DFT results

1. monoclinic HfO2, defect pair of H at an interstitial site and N at an interstitial site, charge +2, C1 symmetry, local vibrational mode: the 4th highest of 4: r²SCAN (remark: its lab check passed, but had no case like this; the structure may be metastable in r2SCAN) isotope shift of the harmonic wavenumber (¹⁵N in place of ¹⁴N at the defect's N) -18.0 cm-1
2. chlorine-doped In2O3 (Ia-3) with [Cl_O] = 1.9×10²¹ cm⁻³ (4.17% of that sublattice), periodic array of neutral dopants, at the undoped r2SCAN lattice, no spin-orbit coupling: r²SCAN (remark: the same calculation in HSE06 missed its lab check) calculated change in the band gap (undoped host with as many electrons in jellium) -0.041 eV, rise of the absorption edge (undoped host with as many electrons in jellium) 1.685 eV, optical effective mass (undoped host with as many electrons in jellium) 0.462 m_e, unscreened plasma energy (undoped host with as many electrons in jellium) 2.39 eV